Within r2SCAN, of the electrons alone, at long wavelengths, orthorhombic PdSiS (Pca2₁) is found to have an optical index n of 4.174 and an optical anisotropy Δn of 0.204.